Task: estimate the r²SCAN+rVV10//rev-vdW-DF2 result for atomic Ir adsorbed on Ir(211) precovered with 11.0 O per nm² (1.09 nm² cell) (remark: the same calculation in rev-vdW-DF2 missed its lab check on clean surfaces; the layer rearranges into a higher form than its reference, and a lower one may exist; an adsorbed state may be short-lived; the search may have missed a lower arrangement of the layer).
Answer: formation energy (against Ir(s)) 1.46 eV and change in adsorption energy from the clean surface (positive if weaker) 0.95 eV

Q: What does r2SCAN give for the C-doped Σ13 (431)[-111] symmetric tilt grain boundary of bcc Mo (interstitial, 0.99 solute atoms per nm²)?
A: The shortest C-Mo distance is 2.13 Å, the Bader charge of the C solute is -1.47 e and the expansion normal to the boundary, relative to the clean one is 0.02 Å.

Q: What does r2SCAN give for a Zn atom (bonded to 4 O; 3.97 Å from the defect) at an O vacancy holding one H (charge -1; as H on metal; the missing O was bonded to 4 Zn; nearest metals Zn at 1.6 Å, Zn at 1.8 Å, Zn at 1.9 Å, Zn at 2.1 Å and Zn at 2.9 Å) in amorphous Ga-Zn-O with Ga:Zn = 1:2 (remark: such values missed their lab check; a learned potential made the glass; it may ionize in a larger cell; metals trap two of the electrons, and in HSE06 such forms are almost never as stable as charge +1)?
A: The quadrupole coupling C_Q of ⁶⁷Zn is 22.3 MHz and the field-gradient asymmetry η is 0.32.

Q: What does transition-state theory on r²SCAN-D4//PBE0-D3(BJ) give for the gas-phase reaction Te(NEtMe)2 → TeH(NEtMe) + MeN=CHMe (remark: not checked against measurements)?
A: The log10 of the high-pressure rate constant in s⁻¹ (200 °C) is -3.6, the log10 of the high-pressure rate constant in s⁻¹ (300 °C) is -0.6 and the log10 of the high-pressure rate constant in s⁻¹ (400 °C) is 1.6.

Q: What does ωB97X-D3(BJ) give for the homogeneous gas-phase protolytic reaction between RhCl3 and HI producing RhCl2I and HCl (remark: a ground state's spin is unsure)?
A: The reaction entropy at 298 K and 1 bar is 10.5 J/(mol K) and the zero-point contribution to the reaction enthalpy is 1.8 kJ/mol.

Task: estimate the r²SCAN with a full core hole result for an O atom (neighbours In at 2.13 Å (which has 5 O), In at 2.15 Å (6 O), In at 2.16 Å (6 O)) in amorphous InGaZnO4 with a low mass density of 5.24 g cm⁻³ (defect-free, quenched sample 2, 1 eV broadening, energy scale calibrated to ZnO's measured peak) (remark: such values missed their lab check; a learned potential made the glass).
Answer: onset of the O K-edge absorption (where the cross-section reaches 0.25 Mb) 531.37 eV, centroid of the O K-edge absorption (over 528 to 548 eV) 538.18 eV, peak energy of the O K-edge absorption (1st of 3 peaks) 533.3 eV, peak energy of the O K-edge absorption (2nd of 3 peaks) 538.2 eV and peak energy of the O K-edge absorption (3rd of 3 peaks) 544.2 eV

Q: What does r²SCAN+rVV10 give for the reaction Si-H* + HfCl4 → Si-HfCl3* + HCl (ligand exchange on a hydrogen-ended surface) on Si(110), with one H on each top Si atom (1.25 nm² cell) (remark: not checked against measurements)?
A: The adsorption energy before reaction (negative if bound) is -0.37 eV, the reaction energy (from the separated reactants to the separated products) is 1.62 eV, the reaction energy (from the separated reactants to the adsorbed products, before desorption) is 1.42 eV and the desorption energy of the gaseous product is 0.20 eV.

Task: estimate the TASK on r²SCAN geometries result for Si3Ge (P-4m2) doped with 7.5×10²⁰ cm⁻³ phosphorus (2.08% of the Si sites) (ordered alloy, periodic array of neutral dopants, site beside 4 Si, at the undoped r2SCAN lattice, site symmetry -42m, no spin-orbit coupling) (remark: not checked against measurements; another form is close in energy, and other methods may prefer it).
Answer: shift of the valence band edge on doping (aligned at the host's cores) -0.062 eV, spectral weight kept by the valence band edge 99 %, share of the valence band edge on P 1.4 %, shift of the conduction band edge on doping (aligned at the host's cores) -0.049 eV, spectral weight kept by the conduction band edge 100 % and share of the conduction band edge on P 1.2 %